DFT results

compound & case & theory & remark & result \\
\hline
initially unpassivated copper (111) surface with oxygen adsorbed to an areal density of 6.1 atoms/nm² & reaction H2O(g) → O(surface) + H2(g), 0.66 nm² cell & RPBE//r²SCAN+rVV10 & r2SCAN+rVV10 missed its lab check & average ΔE of reaction over the coverage range from zero to the present coverage 1.28 eV \\
surface of amorphous HfO$_2$, initially clean, with HCl adsorbed at an areal density of 10.0 nm⁻² & reaction HCl(g) → HCl(surface, split or whole), 1.20 nm² cell & RPBE//r²SCAN+rVV10 & not checked against measurements; a rebuilt layer, which a real surface needn't reach; one patch of a glass that a learned potential made & average ΔE of reaction over the coverage range from zero to the present coverage -0.49 eV; mean ΔE$_{rxn}$ from 7.5 nm⁻² up to this coverage 0.08 eV \\
initially unpassivated aluminum (111) surface with oxygen adsorbed to an areal density of 1.2 atoms/nm² & reaction O(g) → O(surface), 0.83 nm² cell & r²SCAN+rVV10 & this method missed its lab check & average ΔE of reaction over the coverage range from zero to the present coverage -7.40 eV \\
Si(100) 2×1 with both atoms of every dimer bearing one H, and I in place of 6.8 H per nm² & reaction H(surface) + 1/2 I2(g) → I(surface) + 1/2 H2(g), 1.18 nm² cell & rev-vdW-DF2//r²SCAN+rVV10 & r2SCAN+rVV10 missed its lab check on metals & average ΔE of reaction over the coverage range from zero to the present coverage -0.80 eV \\